In<sub>2</sub>SiS<sub>3</sub> in #2 was studied in r2SCAN+rVV10, where its ⟨q<sub>Bader</sub>⟩(In) equals 0.65 e, its ⟨q<sub>Bader</sub>⟩(Si) equals 2.68 e and its ⟨q<sub>Bader</sub>⟩(S) equals -1.33 e.

Within r2SCAN shifted to the HSE06 gap, SrCaZnP2 in Cmc21 is found to have a computed onset–gap separation (E<sub>onset</sub> − E<sub>gap</sub>) of 0.90 eV, a direct optical absorption onset E<sub>onset</sub> at 10 μm⁻¹ of 2.34 eV, an α at 589 nm (direct transitions only) of 5.4 per μm and an ideal solar cell efficiency for a 0.5 μm thick absorber with direct absorption only of 11.7 %.

the Pt-Cu compound Pt<sub>5</sub>Cu<sub>2</sub> in #15 was studied in r²SCAN, where its nearest-neighbour bond length d(Pt–Cu) equals 2.67 Å and its closest Pt–Pt contact distance equals 2.67 Å.

Within r2SCAN+U, magnesium cobalt oxide (Mg<sub>2</sub>Co<sub>3</sub>O<sub>8</sub>) in #2 is found to have an energy offset ΔE to the next same-spin valence band of 0.00 eV.